Computed values

crystal  space group  measured  theory  result
thorium monoselenide  P-6m2, No. 187  ThSe (NaCl type, Fm-3m): density = 10.2 g/cm³ (X-ray density, X-ray diffraction)  r2SCAN  mass density 9.48 g cm⁻³; crystal binding energy relative to isolated atoms 5.88 eV atom⁻¹; D(EF) 0.575 per eV per atom
LuInGa2  P4/mmm, No. 123  -  r2SCAN  mass density 8.91 g cm⁻³; energy above the lowest-energy combination of other phases 32 meV per atom; crystal binding energy relative to isolated atoms 3.55 eV atom⁻¹; D(EF) 0.36 per eV per atom
ThRuSi3  I4mm  -  r2SCAN  mass density 7.83 g cm⁻³; energy above the lowest-energy combination of other phases -28 meV per atom; crystal binding energy relative to isolated atoms 5.99 eV atom⁻¹; D(EF) 0.33 per eV per atom
MgZr3Fe8  R3m, No. 160  -  r2SCAN  mass density 7.06 g cm⁻³; energy above the lowest-energy combination of other phases 27 meV per atom; crystal binding energy relative to isolated atoms 4.80 eV atom⁻¹; D(EF) 0.49 per eV per atom